DFT results

Ba2HgMoO6 in Fm-3m was studied in vdW-DF3-opt1, where its bulk modulus B0 equals 127 GPa.

Ba3PtPd8 in R-3m was studied in PET-OMAD-S (machine-learned potential), where its bulk modulus B0 equals 99 GPa.

distrontium silicate in I4/mmm was studied in WC, where its bulk modulus B0 equals 139 GPa.

Ti₃C in Pnma was studied in PET-OMat-S (machine-learned potential), where its bulk modulus B0 equals 140 GPa.

Within DFT (PBEsol), La₁₂Pb₃Al in P4/mmm is found to have a bulk modulus B0 of 45 GPa.

Within SevenNet-0 (machine-learned potential), ZrCo₆P₄ in P-6m2 is found to have a bulk modulus B0 of 194 GPa.

Within DFT (PBEsol), MgCdNi₄Ga₂ in Cmmm (remark: doubtful: it relaxed to a cell whose proportions differ from the given one's by over 8%) is found to have a bulk modulus B0 of 146 GPa.

Pd₂NiSi₄ in R-3m was studied in SevenNet-l3i5 (machine-learned potential), where its bulk modulus B0 equals 123 GPa.

Within PET-MAD-S 1.6+D3(BJ) (machine-learned potential), RaSnH₆ in R-3 is found to have a bulk modulus B0 of 28 GPa.

Within EAM (force field), WPt₃ in R-3m is found to have a bulk modulus B0 of 219 GPa.

Within PET-OMat-S (machine-learned potential), PdNi₅ in P-62m is found to have a bulk modulus B0 of 193 GPa.

Within DFT-LDA, In₄GaP₅ in I-4 is found to have a bulk modulus B0 of 75 GPa.

Within r2SCAN meta-GGA, Co2Ni2GeSi in P4mm (on the lattice of Pt2Ni2GeSi) is found to have a bulk modulus B0 of 99 GPa.

SrNiGa6 in P4/mmm was studied in DFT (PBEsol), where its bulk modulus B0 equals 75 GPa.

LiCu₃ in Pm-3m was studied in HSE06 hybrid DFT, where its bulk modulus B0 equals 84 GPa.

CaLaFe₄Ge₄ in P4/mmm was studied in MACE-MPA-0 (machine-learned potential) (remark: doubtful: it relaxed to a cell whose proportions differ from the given one's by over 8%), where its bulk modulus B0 equals 74 GPa.

Co₅NiIn₆ in Cmmm was studied in PET-OMat-S (machine-learned potential), where its bulk modulus B0 equals 118 GPa.

Mg2HgZn2Se5 in R3m was studied in SevenNet-l3i5 (machine-learned potential), where its bulk modulus B0 equals 47 GPa.

Within r2SCAN meta-GGA, Ca₂SeF₂ in P-3m1 (on the lattice of Ca2SF2) is found to have a bulk modulus B0 of 86 GPa.

InGa₄P₅ in Cm was studied in MACE-MPA-0 (machine-learned potential), where its bulk modulus B0 equals 77 GPa.

Within DFT (PBEsol), ZrRuCoMg in F-43m is found to have a bulk modulus B0 of 154 GPa.

CuC2N3 in Cmcm was studied in rVV10, where its bulk modulus B0 equals 19 GPa.

Ti₂FeRuCo₂Al₂ in P-4m2 was studied in SevenNet-l3i5 (machine-learned potential), where its bulk modulus B0 equals 210 GPa.

Mo₂Co₅Ru in Amm2 was studied in SevenNet-l3i5 (machine-learned potential), where its bulk modulus B0 equals 245 GPa.

Se₂Te in C2 was studied in BLYP+D3, where its bulk modulus B0 equals 17 GPa.

NiPd₃ in Cmmm (on the lattice of PtPd3) was studied in PET-OMat-S (machine-learned potential), where its bulk modulus B0 equals 119 GPa.

Within SevenNet-0 (machine-learned potential), Pt₂Cu₄Al₉ in P-3m1 is found to have a bulk modulus B0 of 118 GPa.

Pb₆CdSnTe₈ in P2/m was studied in SevenNet-0 (machine-learned potential), where its bulk modulus B0 equals 37 GPa.

Within SevenNet-l3i5 (machine-learned potential), Cs₄KCuO₂S in P4/mmm is found to have a bulk modulus B0 of 21 GPa.

Au6Mn5 in Immm was studied in MACE-MPA-0 (machine-learned potential) (remark: not the ground state), where its bulk modulus B0 equals 101 GPa.

Co5Pd4 in I4/mmm was studied in EAM (force field), where its bulk modulus B0 equals 189 GPa.

Within PET-OMat-S (machine-learned potential), CuAu-ordered copper thiogallate is found to have a bulk modulus B0 of 77 GPa. Measurements on CuGaS2 (gallite, I-42d) find a bulk modulus of 96 GPa (isothermal, static compression).